First-principles data

| Crystal | Case | Theory | Remark | Result |
|---|---|---|---|---|
| gallium zinc oxide (amorphous, 5 Ga per 1 Zn) | nearest metal to an H on metal at an O vacancy holding two H (charge 0) | r2SCAN meta-GGA | such values missed their lab check; a learned potential made the glass; some sites include a lasting rearrangement of the glass | mean ⁷¹Ga NQCC magnitude C_Q, averaged over the 6 sites bonded to 4 O and 1 H 19.2 MHz |
| indium gallium oxide (amorphous, 1 In per 2 Ga) | nearest metal to an H on metal at an O vacancy holding two H (charge +2) | LAK on r²SCAN geometries | such values missed their lab check; a learned potential made the glass; some sites aren't minima in HSE06; some sites include a lasting rearrangement of the glass | mean absolute ⁷¹Ga NQCC (C_Q) across 8 sites where that atom is Ga 25.5 MHz; smallest absolute ⁷¹Ga NQCC (C_Q) across 8 sites where that atom is Ga 12.5 MHz; absolute ⁷¹Ga C_Q (highest of 8 sites where that metal is Ga) 37.5 MHz; 1σ width of the distribution of ⁷¹Ga quadrupolar coupling magnitudes C_Q over 8 sites where that atom is gallium 8.1 MHz; mean ⁷¹Ga NQCC magnitude C_Q, averaged over the 4 sites bonded to 3 O and 1 H 22.6 MHz; mean ⁷¹Ga NQCC magnitude C_Q, averaged over the 4 sites bonded to 4 O and 1 H 28.3 MHz |
| indium gallium oxide (amorphous, 1 In per 5 Ga) | nearest metal to an H on metal at an O vacancy holding two H (charge 0) | LAK on r²SCAN geometries | such values missed their lab check; a learned potential made the glass; some sites include a lasting rearrangement of the glass | mean absolute ⁷¹Ga NQCC (C_Q) across 16 sites where that atom is Ga 22.2 MHz; smallest absolute ⁷¹Ga NQCC (C_Q) across 16 sites where that atom is Ga 10.6 MHz; absolute ⁷¹Ga C_Q (highest of 16 sites where that metal is Ga) 34.3 MHz; 1σ width of the distribution of ⁷¹Ga quadrupolar coupling magnitudes C_Q over 16 sites where that atom is gallium 7.4 MHz; mean ⁷¹Ga NQCC magnitude C_Q, averaged over the 5 sites bonded to 3 O and 1 H 23.5 MHz; mean ⁷¹Ga NQCC magnitude C_Q, averaged over the 10 sites bonded to 4 O and 1 H 20.6 MHz |
| indium gallium oxide (amorphous, 3 In per 1 Ga) | metal with a share of the trapped electrons at an O vacancy (charge 0) | LAK on r²SCAN geometries | such values missed their lab check; a learned potential made the glass; some sites may ionize in a larger cell; some sites aren't minima in HSE06 | mean absolute ⁷¹Ga NQCC (C_Q) across 14 sites where that atom is Ga 18.2 MHz; smallest absolute ⁷¹Ga NQCC (C_Q) across 14 sites where that atom is Ga 10.4 MHz; absolute ⁷¹Ga C_Q (highest of 14 sites where that metal is Ga) 29.5 MHz; 1σ width of the distribution of ⁷¹Ga quadrupolar coupling magnitudes C_Q over 14 sites where that atom is gallium 5.4 MHz |
| amorphous 3:2:1 indium-gallium-zinc oxide | nearest metal to an H on metal at an O vacancy holding one H (charge -1; with two electrons trapped on metals) | r2SCAN meta-GGA | such values missed their lab check; a learned potential made the glass; most sites may ionize in a larger cell; some sites include a lasting rearrangement of the glass; most sites are probably less stable than at charge +1 | absolute ⁷¹Ga C_Q (highest of 15 sites where that metal is Ga) 37.8 MHz; 1σ width of the distribution of ⁷¹Ga quadrupolar coupling magnitudes C_Q over 15 sites where that atom is gallium 7.5 MHz; mean ⁷¹Ga NQCC magnitude C_Q, averaged over the 7 sites bonded to 3 O and 1 H 22.7 MHz; mean ⁷¹Ga NQCC magnitude C_Q, averaged over the 8 sites bonded to 4 O and 1 H 20.6 MHz |
| amorphous In-Ga-Zn oxide (In:Ga:Zn = 1:2:1) | nearest metal to an H on metal at an O vacancy holding one H (charge -1; with two electrons trapped on metals) | LAK on r²SCAN geometries | such values missed their lab check; a learned potential made the glass; some sites may ionize in a larger cell; some sites aren't minima in HSE06; some sites include a lasting rearrangement of the glass; most sites are probably less stable than at charge +1 | mean absolute ⁷¹Ga NQCC (C_Q) across 15 sites where that atom is Ga 19.6 MHz; smallest absolute ⁷¹Ga NQCC (C_Q) across 15 sites where that atom is Ga 7.9 MHz; absolute ⁷¹Ga C_Q (highest of 15 sites where that metal is Ga) 34.2 MHz; 1σ width of the distribution of ⁷¹Ga quadrupolar coupling magnitudes C_Q over 15 sites where that atom is gallium 7.5 MHz; mean ⁷¹Ga NQCC magnitude C_Q, averaged over the 9 sites bonded to 3 O and 1 H 21.3 MHz; mean ⁷¹Ga NQCC magnitude C_Q, averaged over the 6 sites bonded to 4 O and 1 H 17.0 MHz |
| amorphous 4:1:1 indium-gallium-zinc oxide | metal with a share of the trapped electrons at an O vacancy (charge 0) | LAK on r²SCAN geometries | such values missed their lab check; a learned potential made the glass; some sites aren't minima in HSE06 | mean absolute ⁷¹Ga NQCC (C_Q) across 8 sites where that atom is Ga 16.8 MHz; smallest absolute ⁷¹Ga NQCC (C_Q) across 8 sites where that atom is Ga 10.6 MHz; absolute ⁷¹Ga C_Q (highest of 8 sites where that metal is Ga) 22.4 MHz; 1σ width of the distribution of ⁷¹Ga quadrupolar coupling magnitudes C_Q over 8 sites where that atom is gallium 4.3 MHz |
| underdense amorphous InGaZnO4 of density 4.75 g/cm³ | nearest metal to an H on metal at an O vacancy holding one H (charge +1) | HSE06 on r²SCAN geometries | such values missed their lab check; a learned potential made the glass; some sites include a lasting rearrangement of the glass | mean absolute ⁷¹Ga NQCC (C_Q) across 13 sites where that atom is Ga 17.2 MHz; smallest absolute ⁷¹Ga NQCC (C_Q) across 13 sites where that atom is Ga 8.3 MHz; absolute ⁷¹Ga C_Q (highest of 13 sites where that metal is Ga) 23.0 MHz; 1σ width of the distribution of ⁷¹Ga quadrupolar coupling magnitudes C_Q over 13 sites where that atom is gallium 4.2 MHz |
| amorphous 1:3:6 indium-gallium-zinc oxide | metal with a share of the trapped electrons at an O vacancy holding one H (charge -1; with two electrons trapped on metals) | LAK on r²SCAN geometries | such values missed their lab check; a learned potential made the glass; some sites may ionize in a larger cell; some sites aren't minima in HSE06; some sites include a lasting rearrangement of the glass; most sites are probably less stable than at charge +1 | mean absolute ⁷¹Ga NQCC (C_Q) across 23 sites where that atom is Ga 20.9 MHz; smallest absolute ⁷¹Ga NQCC (C_Q) across 23 sites where that atom is Ga 9.0 MHz; absolute ⁷¹Ga C_Q (highest of 23 sites where that metal is Ga) 31.1 MHz; 1σ width of the distribution of ⁷¹Ga quadrupolar coupling magnitudes C_Q over 23 sites where that atom is gallium 6.0 MHz |
| amorphous Ga-Zn oxide (Ga:Zn = 1:2) | nearest metal to an H on metal at an O vacancy holding one H (charge -1; with two electrons trapped on metals) | r2SCAN meta-GGA | such values missed their lab check; a learned potential made the glass; some sites may ionize in a larger cell; some sites include a lasting rearrangement of the glass; most sites are probably less stable than at charge +1 | absolute ⁷¹Ga C_Q (highest of 10 sites where that metal is Ga) 28.5 MHz; 1σ width of the distribution of ⁷¹Ga quadrupolar coupling magnitudes C_Q over 10 sites where that atom is gallium 6.3 MHz |
| amorphous In-Ga oxide (In:Ga = 1:1) | metal with a share of the trapped electrons at an O vacancy (charge 0) | r2SCAN meta-GGA | such values missed their lab check; a learned potential made the glass; some sites may ionize in a larger cell; some sites aren't minima in HSE06; some sites include a lasting rearrangement of the glass | mean absolute ⁷¹Ga NQCC (C_Q) across 30 sites where that atom is Ga 18.5 MHz; smallest absolute ⁷¹Ga NQCC (C_Q) across 30 sites where that atom is Ga 9.3 MHz; absolute ⁷¹Ga C_Q (highest of 30 sites where that metal is Ga) 38.7 MHz; 1σ width of the distribution of ⁷¹Ga quadrupolar coupling magnitudes C_Q over 30 sites where that atom is gallium 5.6 MHz; site-averaged size of the nuclear quadrupole coupling constant C_Q of ⁷¹Ga over 24 sites with 3 O neighbors 19.1 MHz; site-averaged size of the nuclear quadrupole coupling constant C_Q of ⁷¹Ga over 6 sites with 4 O neighbors 16.0 MHz |